formula; case; method; perpendicular kinetic energy E_⊥ of C at 47.19 fs [eV]; perpendicular kinetic energy E_⊥ of C at 56.82 fs [eV]; perpendicular kinetic energy E_⊥ of C at 68.33 fs [eV]; perpendicular kinetic energy E_⊥ of C at 80.17 fs [eV]
4H-SiC(0001) (H-covered, one H atop each uppermost Si); recoil ejection of C from the surface, single trajectory, 21.06 eV given to the C 2.10 Å lower than the top atom of the slab (4 C-Si bonds to the surface), directed 50° off the outward normal along a random unobstructed azimuth, 0.98 nm² lateral cell, 0 K; r2SCAN molecular dynamics; 1.90; 1.42; 1.03; 0.93